Calculated properties

compound  space group  system  functional  remark  result
Pb5ZnSe6  C2/m  +2% uniaxial strain along [001]  GFN1-xTB (tight binding)  -  volume 25.8 Å³/atom
HgGa4As4S  R3m  -1.2% biaxial strain in the (10-10) plane  hybrid DFT (HSE06)  -  volume 23.0 Å³/atom
Ba$_{2}$CdS$_{3}$  No. 62  shear strain of +3.6% between the [100] and [001] directions  PET-MAD-S 1.6 (machine-learned potential)  -  energy relative to the unstrained cell 2.865 meV/atom; shear stress 0.897 GPa
Zr5In2Sn  I4/mmm  -  DFT (r2SCAN)  -  formation energy -0.43 eV/atom
LiO$_{6}$Ra$_{2}$Re  No. 225  -  DFT (PBEsol)  -  lowest optical phonon at the zone centre (negative if imaginary) 90.20 cm⁻¹
Sr2NiPdS4  C2/m  -  DFT (r2SCAN)  doubtful: the gap is so narrow that the bands may be inverted  mean electron effective mass 0.70 m_e
Sr2IrPtGa4  Amm2  +0.75% biaxial strain in the (001) plane  DFT (r2SCAN)  -  lattice constant a 7.439 Å; lattice constant b 4.190 Å; lattice constant c 11.19 Å; density 8.010 g/cm³; mean distance to the nearest neighbour 2.693 Å; shortest distance from Ir to its first shell of neighbours 2.561 Å
Nb$_{2}$Pd  No. 69  -  HISS  -  density of states within about 0.2 eV of the Fermi level 0.547 states/eV per atom; mean Fermi velocity 6.205 10⁵ m/s; shear modulus (Hill average) 65.93 GPa; Young's modulus (Hill average) 178.3 GPa; Poisson's ratio (Hill average) 0.352; longitudinal speed of sound in a polycrystal 5.444 km/s